Computed values

formula  symmetry  system  theory  remark  result
Ta2Au2In  I4/mmm  fixed Ta2Rh2In cell  vdW-DF-cx  -  average DOS within approximately ±0.2 eV of the Fermi level 0.975 states/eV per atom
ordered Ta0.5Nb0.5Mo3  P4/mmm  -  PBEsol  without LO-TO splitting  highest-frequency Γ mode without LO–TO splitting 261 cm⁻¹